First-principles data

ruthenium monosilicide (100) (P2_13) grown on Si2CN4(100) (Aea2); r2SCAN+rVV10 with HSE06 band edges; band offset VBM(RuSi) − VBM(Si2CN4): 2.28 eV; band offset CBM(RuSi) − CBM(Si2CN4): -2.79 eV
ZrRu(110) (Pm-3m)/TiW(110) (Fd-3m) [bcc (110)] interface; r2SCAN+rVV10; ideal work of separation: 5.21 J/m2; minimum atom–atom distance between film and substrate: 2.68 Å; contact potential difference V_CPD: -0.26 eV